First-principles data

With r2SCAN+rVV10, we obtain for SnGeSiS6 (space group P1) a theoretical bandgap of 1.7 eV.